r2SCAN predicts that Ca3SbN (#63) (remark: the magnetic order is undecided) has a maximum local magnetic moment of 0.07 μ_B, a saturation magnetic polarisation J_s of 0.05 T and a magnitude of the spin polarisation P at the Fermi energy of 77 %. r²SCAN+U gives Ba2NiIrO6 (P-6m2) a maximum local magnetic moment of 1.75 μ_B, a saturation magnetic polarisation J_s of 0.00 T, a magnitude of the spin polarisation P at the Fermi energy of 0.00 % and a FM stabilisation energy against the most favourable competing order of -4 meV per magnetic atom.